{"formula": "reaction Rh(C2H4)2Cp(g) + 5/2 CH3OH(g) → Rh(s) + 2 C2H4(g) + 5/2 HCHO(g) + 5/2 C2H2(g) + 5/2 H2(g)", "xc": "optB88-vdW//rev-vdW-DF2", "remark": "this method missed its lab check, putting depositions too far uphill", "reaction energy (electronic) [eV]": 8.13, "reaction free energy at 200 °C with each gas at 1 bar [eV]": 2.94, "reaction free energy at 300 °C with each gas at 1 bar [eV]": 2.06, "reaction free energy at 400 °C with each gas at 1 bar [eV]": 1.18}
{"formula": "the reaction Al(CH3)3(g) + CoCl2(g) → CoAl(s) + 1/2 C2H6(g) + 2 CH3Cl(g)", "xc": "RPBE//rev-vdW-DF2", "remark": "this method missed its lab check, putting depositions too far uphill", "reaction energy (electronic) [eV]": -1.86, "reaction free energy at 200 °C with each gas at 1 bar [eV]": -1.52, "reaction free energy at 300 °C with each gas at 1 bar [eV]": -1.47, "reaction free energy at 400 °C with each gas at 1 bar [eV]": -1.42}
{"formula": "reaction 6 Ir(s) + Si2H6(g) → 2 Ir3Si(s) + 3 H2(g)", "xc": "rev-vdW-DF2", "remark": "not checked against measurements", "reaction energy (electronic) [eV]": -3.38, "reaction free energy at 200 °C with each gas at 1 bar [eV]": -4.38, "reaction free energy at 300 °C with each gas at 1 bar [eV]": -4.56, "reaction free energy at 400 °C with each gas at 1 bar [eV]": -4.74}
{"formula": "reaction 3 Ir(CH2CHCH2)3(g) + SiH2Cl2(g) → Ir3Si(s) + 9/2 CH3CHCH2(g) + 9/2 CH2CCH2(g) + 2 HCl(g)", "xc": "r²SCAN+rVV10//rev-vdW-DF2", "remark": "this method missed its lab check, putting depositions too far uphill", "reaction energy (electronic) [eV]": 2.09, "reaction free energy at 200 °C with each gas at 1 bar [eV]": -4.34, "reaction free energy at 300 °C with each gas at 1 bar [eV]": -5.57, "reaction free energy at 400 °C with each gas at 1 bar [eV]": -6.79}